Within r2SCAN, a random substitutional alloy of Zr0.625V0.375O2 (P2_1/c, No. 14) (remark: The cell didn't keep the structure that is given, since its atoms lie 0.33 Å (rms) from their sites, so its values are those of a distorted form) is found to have an average Zr–O bond length of 2.16 Å and an average V–O bond length of 1.99 Å.

Within r2SCAN+rVV10, AgBiO2 (P2_1/m, No. 11) is found to have an exfoliation energy (E_exf) of 35.2 meV/Å^2, an exfoliation energy of 101 meV per atom and a monolayer ionization potential of 5.02 eV.